TaCoSi [P4̄2m]
functional: r2SCAN+rVV10
remark: doubtful
refractive index n (λ = 193 nm): 1.667

Nb6IrCo [I4/mmm]
functional: rMS-RPBEl
remark: doubtful: it includes the strain energy of another functional's geometry
ΔHf: -0.13 eV atom⁻¹